Simulation summary

Formula & Symmetry & System & Method & Surface energy per unit area [J/m²] \\
\hline
(110) SrNi2Si2 surface & Cmcm, No. 63 & 2 Si termination above SrNi2 & r2SCAN meta-GGA & 1.33 \\
(001) BaMn2Si2O7 surface & C2/c, No. 15 & MnO termination above O & r2SCAN+U & 1.00 \\
(010) Tm3Os surface & Pnma, No. 62 & Tm termination above TmOs & r2SCAN meta-GGA & 1.14 \\
Sc3As2Te & P63/mmc & (10-10) surface, ending in 0.5 Te (out of ScTe) over Sc (out of ScAs), As (out of ScAs), ScTe0.5 (out of ScTe) and ScAs & r2SCAN meta-GGA & 0.91 \\
(10-10) BaZn2F6 surface & P-31m, No. 162 & half a layer of BaF2 termination above Zn & r2SCAN meta-GGA & 0.60 \\
(100) Zr4GeP surface & P4/mcc, No. 124 & half a layer of P termination above Zr & r2SCAN meta-GGA & 2.13 \\
(10-10) Au2Ga2Sn surface & P63/mmc, No. 194 & half a layer of Sn termination above AuGa & r2SCAN meta-GGA & 0.72 \\
Heusler YAu2In & Fm-3m & (111) surface, ending in half a plane of In over Au & r2SCAN meta-GGA & 1.07 \\